HSE06 gives Ru substituting for Bi in SrBi2O6 [P-31m] (25% Ru) (remark: doubtful: differences from other cells or methods may come from unequal k-meshes, smearings or other settings) a maximum site-projected spin moment of 1.801 Bohr magnetons. HISS gives BaMnPtO6 [P312, no. 149] a maximum site-projected spin moment of 2.736 Bohr magnetons. HSEsol gives Hf2TiVO8 [Imm2, no. 44] a maximum site-projected spin moment of 0.986 Bohr magnetons. PBEsol gives the (001) surface of VGe2O6 [C2/c] (7.8 Å film) a maximum site-projected spin moment of 1.475 Bohr magnetons.